At the DFT-LDA level, v_Sb (q = 0) (next to 10 Ti) in Ti10CuSb5 [C2, monoclinic] (32-atom cell) shows a density of states within about 0.4 eV of the Fermi level of 1.090 states/eV per atom.